Computed values

ZnInAlS4 (R3m), (11-20) surface, 9.9 Å film
functional: r2SCAN+rVV10
electron affinity χ: 4.3 eV

karrooite (MgTi2O5) (Cmcm), (001) surface, 15.2 Å film
functional: DFT (PBEsol)
remark: doubtful: it includes the strain energy of another functional's geometry
specific surface energy: 1.3 J/m2

ordered Al0.6In0.4As0.6Sb0.4 (Cm)
functional: DFT (PBEsol)
lattice constant a: 14.12 angstrom
unit-cell edge length b: 4.264 angstrom
lattice parameter c: 10.41 angstrom

L12 NbZn3 (Pm-3m)
functional: LDA (VWN)
density of states within about 0.4 eV of the Fermi energy: 0.357 states/eV per atom

ordered Rb0.5K0.5CuO2 (Amm2), (010) surface, d_slab = 11.7 Å
functional: PW91
remark: doubtful: it includes the strain energy of another functional's geometry
specific surface energy: 0.3 J/m2

SnGeO4 (Cmmm), (100) surface, 12.9 Å film
functional: DFT (PBEsol)
electron affinity χ: 7.2 eV

HfTaNbC3 (Imm2), (010) surface, 9.0 Å film
functional: DFT (PBEsol)
electron work function: 3.6 eV

SnSSe (P21/m)
functional: PBE+D3(BJ)
mean interlayer d-spacing: 5.926 angstrom

Mn2AlSb (P21), (001) surface, 14.8 Å film
functional: revPBE
electron work function: 3.8 eV

Mg6ZnS7 (R-3m), neutral H at an interstitial site, 42-atom supercell
functional: DFT (PBE)
maximum atomic displacement in the host lattice: 0.331 angstrom

diamond-cubic Ge (Fd-3m), (001) surface, 12.8 Å film, hydrogen-capped
functional: DFT (PBEsol)
electron affinity χ: 3.7 eV

alpha-LiH2N (I-4), neutral N vacancy, 32-atom cell
functional: WC
net magnetic moment of the simulation cell (spin only): 1 μB
maximum local spin moment: 0.044 μB

ordered Hg0.6Zn0.4Se0.2Te0.8 (Cm), (010) surface, d_slab = 4.5 Å
functional: DFT (PBE)
electron affinity χ: 3.7 eV

beta-Si3N4, neutral missing Si atom, 42-atom supercell
functional: DFT (PBE)
remark: doubtful: the moment doesn't fit the electron count, so bands are partly filled on this k-mesh
computed widest DOS gap near the Fermi level E_F: 3.700 eV
computed E_LUMO − E_HOMO: 0.000 eV
expt.: undoped Si3N4 (amorphous): band gap 5.0 eV (approximate value)

TaNb2CN2 (Immm), (001) surface, d_slab = 9.5 Å
functional: DFT (PBE)
electron work function: 3.4 eV

4H-SnS2 (P63mc)
functional: PET-OMat-S+D3(BJ) (machine-learned potential)
V/N: 23 Å3/atom

ordered Sb2Se0.5STe1.5 (Cm)
functional: rSCAN
remark: doubtful: it includes the strain energy of another functional's geometry
alloy formation enthalpy from the Cm parent compounds Sb4S3Te3 and Sb4Se3Te3: 9.299 meV/atom

MgSbSe3 (R-3), sheet, layer count 1
functional: HSE06 hybrid DFT
computed E_g^dir: 1.978 eV

HfSeTe (P3m1), sheet, 2 layers thick
functional: optB86b-vdW
electron work function: 5.0 eV

ordered In0.2Ga0.6Al0.2As (Imm2), (010) surface, d_slab = 4.1 Å
functional: DFT (PBEsol)
electron affinity χ: 3.8 eV

La3YAl4O12 (Im-3m)
functional: DFT (PBEsol)
enthalpy of formation: -3.4 eV/atom

Ga2SeS (R3m), Sb substituting for S, 1 in 7
functional: r2SCAN+D3(BJ)
computed widest DOS gap near the Fermi level E_F: 0.955 eV
computed E_LUMO − E_HOMO: 0.000 eV

rocksalt MgO, (001) surface, d_slab = 4.2 Å
functional: DFT-LDA
electron affinity χ: 2.1 eV
expt.: MgO (Fm-3m): electron affinity 1 eV

galena (PbS), (110) surface, d_slab = 16.7 Å
functional: DFT (PBEsol)
electron affinity χ: 3.7 eV
expt.: PbS (Fm-3m): electron affinity 4.6 eV (300 K)

WSSe (R3m), sheet, 2 layers
functional: DFT-LDA
remark: doubtful
valence band maximum below the vacuum level: 5.9 eV

BiSbSeTe2 (R3m), sheet, layer count 1
functional: DFT-LDA
hole conductivity effective mass (directional harmonic mean): 0.486 m_0

SiO2 (P1), neutral H at an interstitial site, 24-atom supercell
functional: DFT (PBE)
maximum atomic displacement in the host lattice: 0.003 angstrom

HfNbCN (R3m)
functional: DFT-LDA
lattice constant a: 3.148 angstrom
lattice parameter c: 15.49 angstrom
density ρ: 11.15 g/cc
nearest-neighbor distance averaged over all atoms: 2.217 angstrom
closest atom–atom distance: 2.198 angstrom

HAl5O8 (P63mc), neutral O vacancy (site 4 of 4), 28-atom cell
functional: DFT (PBE)
computed widest DOS gap near the Fermi level E_F: 3.581 eV
computed E_LUMO − E_HOMO: 3.581 eV

Hf3SnGe2Si2O16 (P1)
functional: DFT (PBE)
electron effective mass: 1.22 m_0

ordered In0.5Ga0.25Al0.25As0.75P0.25 (Cm), (010) surface, d_slab = 4.1 Å
functional: DFT (PBEsol)
electron affinity χ: 3.7 eV

WTaS2Se2 (P3m1), neutral W on the Ta site, 24-atom cell, chemical potentials of the pure elements
functional: optB88-vdW
remark: doubtful: it includes the strain energy of another functional's geometry
defect formation energy: 0.7 eV